Simulation summary

Q: What does r2SCAN meta-GGA give for Mg4Sb2N (No. 139)?
A: The wavelength (dip in reflectance) is 720 nm and the reflectance (dip in reflectance) is 16 %.

Task: estimate the r2SCAN meta-GGA result for NaCmNb4O12 (No. 139).
Answer: net moment 0.00 μB per formula unit

Task: estimate the r2SCAN meta-GGA result for Ca3LaRh2 (C2/m).
Answer: interband ε2 (3 eV) 11 and interband ε2 (5 eV) 4.3

Q: What does r2SCAN meta-GGA give for Sc3PdGa2AlGe2 (No. 38)?
A: The field gradient Vzz (Pd) is 0.63 ×10²¹ V/m², the field gradient's asymmetry (Pd) is 0.05, the quadrupole coupling size (Pd) is 10.0 MHz, the highest NQR line (Pd) is 3.00 MHz, the field gradient Vzz (Ga) is -5.56 ×10²¹ V/m² and the field gradient's asymmetry (Ga) is 0.49.

Task: estimate the r²SCAN+rVV10 result for Ta2VSe2S4 (Cm).
Answer: nearest neighbours (V–S) 2.42 Å, nearest neighbours (Ta–S) 2.45 Å and nearest neighbours (V–Se) 2.55 Å

Q: What does r2SCAN meta-GGA give for AgSe2O5 (Pbcn)?
A: The electron mass (along a) is 3.9 m_e, the electron mass (along c) is 4.0 m_e and the electron mass (along b) is 7.5 m_e.

Task: estimate the r2SCAN meta-GGA result for Zr3CuAl3Ge2 (No. 189).
Answer: volume 17.0 Å³/atom

Task: estimate the r2SCAN meta-GGA result for BaMgSi2 (No. 62).
Answer: states at the Fermi level 0.18 per eV per atom

Task: estimate the r²SCAN+rVV10 result for UV2Se6 (No. 12).
Answer: mean Bader basin volume (U) 19.2 Å³, mean Bader basin volume (V) 10.4 Å³ and mean Bader basin volume (Se) 30.0 Å³

Q: What does r2SCAN meta-GGA give for AcSi7P10 (No. 1)?
A: The electrons per atom (filled shells, Ac 6d) is 1.8, the band centre from the Fermi level (filled shells, Ac 6d) is -4.30 eV, the electrons per atom (filled shells, Ac 5f) is 0.4, the band centre from the Fermi level (filled shells, Ac 5f) is -3.74 eV, the electrons per atom (filled shells, Si 3p) is 2.5 and the electrons per atom (filled shells, P 3p) is 3.7.

Q: What does r2SCAN meta-GGA give for orthorhombic perovskite calcium ruthenium trioxide?
A: The interband ε2 (3 eV) is 7.5 and the interband ε2 (5 eV) is 3.8.

Task: estimate the r²SCAN+rVV10 result for CePuAs2 (P4/mmm).
Answer: unscreened plasma energy of free electrons 1.40 eV, lowest plasmon 11.47 eV, sunlight absorbed by an opaque piece 63 %, daylight through a 10 nm film 40 % and mean interband ε2 from 800 to 2500 nm 10